## orthorhombic Ho$_3$CoO$_6$ (space group Cmc2$_1$)
r2SCAN+rVV10 results
remark: or more
heaviest principal electron mass: 50 m_e
hole effective mass in the heaviest direction: 50 m_e

## orthorhombic CdVO$_3$Cl (space group Pnma)
r2SCAN+rVV10 results
remark: or more
heaviest principal electron mass: 50 m_e

## monoclinic YAs$_{15}$O$_{24}$ (space group Pm)
r²SCAN results
remark: or more
heaviest principal electron mass: 50 m_e
hole effective mass in the heaviest direction: 50 m_e

## NaScTiO4 (space group Pmc21)
r2SCAN+rVV10 results
remark: or more
heaviest principal electron mass: 50 m_e

## K2TiSi3O9 (space group P63/m)
r2SCAN+rVV10 results
remark: or more
heaviest principal electron mass: 50 m_e

## monoclinic Co$_7$SnB$_{16}$O$_{32}$ (space group C2)
r2SCAN+U results
remark: or more
heaviest principal electron mass: 50 m_e